Simulation summary

PW91 predicts that GaInS₂ (P4/mmm) has a density of states within about 0.2 eV of the Fermi level of 0.396 states/eV per atom.
DFT-r2SCAN predicts that Ta₂HfO₆ (I4/mmm) has a density of states within about 0.2 eV of the Fermi level of 0.965 states/eV per atom.
LDA (VWN) gives LuY (P-6m2) a density of states within about 0.2 eV of the Fermi level of 1.783 states/eV per atom and a mean Fermi velocity of 2.832 10⁵ m/s.
PBE+D3(BJ) gives In3GaSe6 (R3) (remark: doubtful) a density of states within about 0.2 eV of the Fermi level of 0.025 states/eV per atom.
DFT-r2SCAN predicts that W3Re (Pm-3n) (-3% biaxial strain in the (001) plane) has a density of states within about 0.2 eV of the Fermi level of 0.755 states/eV per atom.
DFT-PBE predicts that Sn₂Ni₃Cu₂ (Cm) has a density of states within about 0.2 eV of the Fermi level of 0.621 states/eV per atom.
DFT-PBE predicts that Ni₃Au (R3̄m) has a density of states within about 0.2 eV of the Fermi level of 1.426 states/eV per atom, a mean Fermi velocity of 2.383 10⁵ m/s, a spin polarisation near the Fermi level of -74.43 % and a largest spin moment on one atom of 0.671 μB.
DFT-PBE gives Sn₂NiPd (P2₁/m) a density of states within about 0.2 eV of the Fermi level of 0.352 states/eV per atom.